Crystal  System  Method  Remark  Result
Bi diffusion along the Σ5 (210)[001] symmetric tilt grain boundary in fcc Cu  -  RPBE  the same calculation in r2SCAN missed its lab check  energy of substitutional Bi relative to the lowest-energy Bi configuration there 0.47 eV; ΔE(Bi_Cu–V_Cu) vs. the lowest-energy Bi configuration there 0.00 eV; Bi interstitial(cy) energy relative to the Bi ground-state configuration there 0.57 eV
Bi diffusion along the coincidence interface of Cu(111) with N-terminated WC-type TaN(0001)  matched at 4:3 surface cells, rotated by 30°, TaN strained by -0.6% and -0.6%  DFT (r2SCAN)  this method missed its lab check; an idealized interface  energy of substitutional Bi relative to the lowest-energy Bi configuration there 0.26 eV; ΔE(Bi_Cu–V_Cu) vs. the lowest-energy Bi configuration there 0.00 eV